Calculated properties

crystal & system & method & remark & result \\
\hline
alpha-quartz SiO$_{2}$ & Tc-for-Si substitution, charge +2, spin 1/2, about C2 symmetry, nucleus: O with 2 Si at 1.58 to 1.62 Å, 3.91 Å from the atom with the most spin, mean of 2 alike & DD-PBE0 on HSE06 geometries & - & ¹⁷O isotropic hyperfine coupling constant -0.45 MHz; ¹⁷O anisotropic hfi parameter (A∥ − a)/2 -0.46 MHz; electric quadrupole interaction constant eQV_zz/h of O-17 -5.62 MHz; spin-up minus spin-down electron count in the atom's Voronoi cell 0.001 electrons \\
monoclinic HfO$_{2}$ & Co interstitial defect, charge +3, spin 1, about Ci symmetry, nucleus: O with 3 Hf at 2.07 to 2.08 Å, 3.64 Å from the atom with the most spin, mean of 2 alike & r²SCAN on HSE06 geometries & in a test radical the isotropic part was over 25% off the all-electron value & ¹⁷O isotropic hyperfine coupling constant -1.03 MHz; ¹⁷O anisotropic hfi parameter (A∥ − a)/2 -0.96 MHz \\